Task: estimate the HSE06 on r2SCAN geometries result for an O atom (bonded to 1 In and 2 Ga at 1.88 to 2.23 Å) in amorphous InGaZnO4 of low density (5.24 g/cm³) (defect-free, quenched sample 1) (remark: such values missed their lab check; a learned potential made the glass).
Answer: ¹⁷O quadrupolar coupling constant C_Q 4.84 MHz